DFT results

MgHfO3 [R32]
functional: GGA-PBE
remark: doubtful: it includes the strain energy of another functional's geometry
heat of formation: -3.1 eV per atom

NiPd [C2/m]
functional: GGA-PBE
mass per unit volume: 10.34 g/cm³
avg. NN distance rNN: 2.548 Å
unit cell dimension a: 8.927 Å
cell parameter along the b axis: 2.707 Å
cell length c: 4.514 Å
β (conventional cell): 103.4 degrees

ScSb3Se2Te4 [R3m]
functional: PBE+D3(BJ)
direction-averaged hole mass mh (harmonic mean): 0.264 m₀

MoSeTe, ultrathin sheet, uniaxial strain of +3% parallel to the shortest primitive vector, no Poisson relaxation
functional: HSE06@PBE
remark: doubtful
valence band maximum below the vacuum level: 5.0 eV